Task: estimate the r²SCAN with HSE06 band edges result for a V_Ba center in Ba₂LaBiO₆ [C2/m].
Answer: (4+/2+) CTL above the VBM 0.42 eV, (4+/2+) CTL below the CBM 3.08 eV, (2+/+) CTL above the VBM 0.82 eV and (2+/+) CTL below the CBM 2.68 eV

Q: What does HSE06 give for B on Si's site next to Zr on Si's site in alpha-quartz SiO2 [P3221]?
A: The (0/-) CTL above the VBM is 2.06 eV and the (0/-) CTL below the CBM is 5.72 eV.

Task: estimate the HSE06 result for a Geᵢ center in chalcopyrite BeGeN₂.
Answer: (0/-) CTL above the VBM 3.64 eV and (0/-) CTL below the CBM 0.82 eV

Q: What does r2SCAN give for Hᵢ–Hᵢ in zinc-blende GaP (remark: at or just beyond a band edge in HSE06)?
A: The (2+/0) CTL above the VBM is -0.24 eV.

Q: What does r²SCAN+rVV10 with HSE06 band edges give for a Fe_Cd center in HgCd₃Te₄ [I4̄2m] (Wyckoff site 2b, x = 0, y = 0, z = 0.5)?
A: The (+/0) CTL above the VBM is 0.34 eV and the (+/0) CTL below the CBM is 0.81 eV.

Task: estimate the HSE06 result for a Liᵢ center in alpha-PbO [P4/nmm].
Answer: (+/0) CTL above the VBM 1.94 eV and (+/0) CTL below the CBM 0.02 eV

Task: estimate the DD-RSH-CAM result for a Li_Sn center in beta-SnSe (remark: By its imaginary polar vibration the perfect crystal would distort at 0 K, and these numbers are for the undistorted form).
Answer: (0/-) CTL above the VBM 0.00 eV and (0/-) CTL below the CBM 0.33 eV

Task: estimate the DD-RSH-CAM result for a Mg_In center in orthorhombic InVO₄.
Answer: (+/0) CTL above the VBM 1.33 eV, (+/0) CTL below the CBM 5.05 eV, (0/-) CTL above the VBM 1.86 eV and (0/-) CTL below the CBM 4.51 eV

Q: What does HSE06 give for a V_Al center in tetragonal Al₂S₃ (Wyckoff position 8e at (0, 0.25, 0.2))?
A: The (3+/+) CTL above the VBM is 0.20 eV, the (3+/+) CTL below the CBM is 2.38 eV, the (+/3-) CTL above the VBM is 0.87 eV and the (+/3-) CTL below the CBM is 1.72 eV.

Q: What does HSE06 give for a V_O center in LuAG (Lu₃Al₅O₁₂) (remark: further charges may be stable)?
A: The (2+/+) CTL above the VBM is 3.50 eV, the (2+/+) CTL below the CBM is 3.14 eV, the (+/0) CTL above the VBM is 3.82 eV and the (+/0) CTL below the CBM is 2.81 eV.

Task: estimate the r2SCAN result for Sc_Si–P_C in 4H-SiC.
Answer: (+/0) CTL above the VBM 0.06 eV

Task: estimate the HSE06 result for Br on Se's site in rock-salt MgSe [Fm-3m] (remark: further charges may be stable).
Answer: (+/0) CTL above the VBM 2.64 eV and (+/0) CTL below the CBM 0.01 eV